At the r2SCAN+rVV10 level, Mg2TiO3(TeO3) (P-3) shows an atomic volume of 12.4 A^3/atom.
At the r2SCAN level, CeCo2Ni3 (Cmmm) shows an atomic volume of 13.6 A^3/atom.